Computed values

* second transition state in the aqueous cleavage of the Si-C bond of Si(OH)2F-CH3 (a cluster model of a low-k organosilicate) by OH⁻, 3 further explicit waters, etchant at 1 mol/L, associative path; at this point: Si-C breaks and 2 H transfers: ωB97M-V/SMD//B3LYP-D4 WBI(Si–C_leaving) 0.20, intrinsic atomic orbital partial charge on the central silicon atom 1.93 e, intrinsic atomic orbital (IAO) charge of the departing carbon -1.05 e
* amorphous InGaZnO4 (cooled at 3 K/ps), O atom (of a hydroxyl; neighbours Ga at 1.97 Å (which has 4 O), In at 2.19 Å (6 O); H at 0.969 Å; 0.97 Å from the defect) at interstitial H (charge -1; as a hydroxyl; nearest metals Ga at 2.4 Å, Ga at 2.5 Å, Zn at 2.5 Å, Ga at 2.8 Å and In at 2.8 Å): r2SCAN meta-GGA (remark: such values missed their lab check; a learned potential made the glass; the structure isn't a minimum in HSE06; metals trap two of the electrons, and in HSE06 such forms are almost never as stable as charge +1; includes a lasting rearrangement of the glass) ¹⁷O quadrupole coupling C_Q (eQV_zz/h) -6.56 MHz, η (EFG) 0.68
* amorphous SiO2 with 1.4 free OH per nm², etch step (*O)3Si(OH) + HF(g) + HF(g) → (*O)3SiF + HF(g) + H2O(g) (HF replacing OH, with a second HF as the proton's relay), at the Si that starts bonded to O at 1.62, O at 1.64, O at 1.64 and O at 1.66 Å, whose 1.62 Å bond breaks, 1.45 nm² cell: transition-state theory on r2SCAN+rVV10 (remark: this method missed its lab check on barriers; one patch of a glass that a learned potential made; one site of one small amorphous model; other bonds change too; the surface is metastable, as it has a lower form) log10 of the rate constant in s⁻¹ for reaction from the adsorbed state at 25 °C 2.2, log10 of the rate constant in s⁻¹ for reaction from the adsorbed state at 250 °C 6.1, log10 of the rate constant in s⁻¹ for reaction from the adsorbed state at 600 °C 8.0
* POF3* dissociation to PF3* + O* at the (110) surface of molybdenum: harmonic transition-state theory on optB88-vdW//rev-vdW-DF2 (remark: the same calculation in rev-vdW-DF2 missed its lab check on barriers) 200 °C forward rate constant, log10(k/s⁻¹) 12.1, 300 °C forward rate constant, log10(k/s⁻¹) 12.2, 400 °C forward rate constant, log10(k/s⁻¹) 12.2, log10 of the reverse rate coefficient in s⁻¹ per surface site at 300 °C, for unit coverages of the reacting species 0.6, base-10 logarithm of the reactive sticking coefficient at 300 °C 0.0
* bare Ru(0001) surface, reaction Ru(dmbd)(CO)3 → C9H9O3Ru* + H* (dissociative adsorption; dmbd = 2,3-dimethylbutadiene), A = 1.01 nm² per surface cell: rev-vdW-DF2//r2SCAN+rVV10 (remark: r2SCAN+rVV10 missed its lab check on barriers; a lower path may exist) energy barrier measured from the adsorbed state 1.30 eV, E_TS relative to separated reactants -2.06 eV
* SnPtCa (Pnma), at the r2SCAN equilibrium geometry, lattice constants ordered b < a < c: LAK average Fermi velocity 6.53 ×10⁵ m/s
* β-Si3N4, (C_N + Ge_Si) complex, charge -1, C1 symmetry, atom: the defect's C, with 2 Si and 1 Ge as neighbours: r2SCAN meta-GGA largest principal self-force constant with all other atoms frozen 52.7 eV/Å², on-site force constant along the intermediate principal axis (all other atoms fixed) 40.9 eV/Å², lowest eigenvalue of the single-atom Hessian (all other atoms frozen) 5.44 eV/Å²
* Cu2CaSi2 (I4/mmm): r2SCAN meta-GGA (remark: not checked against measurements) ρ₀λ product along a (constant mean free path approximation) 14.0 ×10⁻¹⁶ Ω m², c-axis ρ₀λ figure of merit in the constant-mean-free-path approximation 9.88 ×10⁻¹⁶ Ω m², direction-averaged ρ₀λ product (constant mean free path approximation) 12.3 ×10⁻¹⁶ Ω m²
* self-trapped holes (a peroxide at charge +2) in amorphous Ga2O3, on atoms within a few Å of an O site at the top of the valence band, originally bonded to Ga at 1.78 Å, Ga at 1.92 Å, Ga at 1.94 Å: HSE06 (relaxed in HSE06) (remark: a learned potential made the glass; not checked against measurements, and a related check on crystals missed; one site in one model; a lower form of another sort isn't counted) correlation energy U including structural relaxation -1.28 eV
* fluorinated α-phase Al2O3(0001) with 15.3 F per square nanometre, reaction Al* + 3 F* + 2 NMe3(g) → Al vacancy + AlF3(NMe3)2(g) at a top Al atom (originally bonded to 3 O and 3 F), surface area of 1.37 nm² per cell: r2SCAN+rVV10 (remark: not checked against measurements) energy change of the overall reaction per etched atom 1.64 eV
* GaN, (As_N + F_N) complex, charge +2, atom: F with 4 Ga at 2.14 to 2.28 Å, part of the defect: HSE06 ΔSCF on r2SCAN geometries (remark: such values missed their lab check, which had only other elements) F 1s XPS chemical shift vs. F on the N site (q = +2) -0.15 eV
* otherwise hydrogen-saturated 2×1 silicon (001) surface, band of the symmetric Ge-H stretch of GeH3 bonded to Ge (2 modes per cell) at the reacting site after the step Ge2H6(g) → GeH3* + GeH3* (at neighbouring atoms of two dimers in one row (bare Ge and bare Ge)), in-plane cell area of 2.4 nm²: r2SCAN+rVV10 (remark: the product may have lower forms) average interatomic distance in the bonds that stretch 1.530 Å, Cartesian IFC between the bonded atoms in the bond direction 15.7 eV/Å²
* 1,3-dimethylimidazol-2-ylidene adsorbed on hydroxylated anatase TiO2(001), with 4.7 terminal OH per nm², coverage 0.78 × 10¹⁴ cm⁻², molecular state: HSE06-D3//r2SCAN+rVV10 (remark: not checked against measurements; the real surface's reconstruction is left out; at best metastable, as a reacted form is lower in r2SCAN+rVV10) adsorption energy (negative if bound) -1.62 eV
* (11-20) 180° domain wall in wurtzite Al0.083Ga0.917N, {11-20} inversion domain boundary, 240 sites, one random draw of the alloy disorder: PBEsol on r2SCAN+rVV10 geometries (remark: not checked against measurements) domain wall formation energy (DWE) 362 mJ/m², mean E_b for domain wall motion by one step, wall kept flat 306 mJ/m²